PBE0-D3(BJ)//ωB97X-D3(BJ) run on the gas-phase protolysis Ti(CH3O)2I2 + CH3OH → Ti(CH3O)3I + HI (remark: the same calculation in ωB97M-V missed its lab check on activation energies; the saddle lies below the separated products) finished: enthalpy of activation at 298 K (singlet pathway, from separated reactants) = -8.7 kJ/mol
rev-vdW-DF2//r²SCAN+rVV10 run on fluorine-terminated rutile SnO2(110) at 9.3 F nm⁻², reaction Sn(tfac)3* + F* → Sn vacancy + SnF(tfac)3(g) (tfac = trifluoroacetylacetonate) at a top Sn atom (originally bonded to 5 O and 1 F), in-plane supercell area: 1.29 nm2 (remark: not checked against measurements; a state may be metastable; crowded by its periodic images; sensitive to the slab's thickness) finished: ΔE_des of the etch product = 2.55 eV
r²SCAN ΔSCF run on a-In–Ga–Zn–O with cation ratio In:Ga:Zn = 1:4:1, Ga atom (with a share of the trapped electrons; neighbours O at 1.92, 2.01, 2.04 and 2.11 Å; nearest metal Zn at 2.73 Å; 1.56 Å from the defect) at an O vacancy (charge 0; the missing O was bonded to 2 Ga and 1 Zn; nearest metals Ga at 1.6 Å, Zn at 1.7 Å, Ga at 2.2 Å, Ga at 2.6 Å and In at 3.3 Å) (remark: not checked against measurements; a learned potential made the glass) finished: gallium 2p core-level binding energy minus its mean value in the film without defects = -0.75 eV
PBEsol on HSE06 geometries run on cubic Y2O3 (Ia-3), F on O's site next to interstitial H, charge -1, spin 1/2, about C1 symmetry finished: total spin-up minus spin-down population of the F atoms = 0.01 electrons, total spin-up minus spin-down population of the H atoms = 0.00 electrons, total spin-up minus spin-down population of the O atoms = 0.38 electrons, total spin-up minus spin-down population of the Y atoms = 0.61 electrons